Simulation summary

TaMn$_{3}$S$_{8}$ in R-3m by rVV10 (remark: doubtful: the cell and its end members may not have kept one structure) => MnS$_{2}$–TaS$_{2}$ mixing energy (R-3m endmembers as reference) 2.031 meV per atom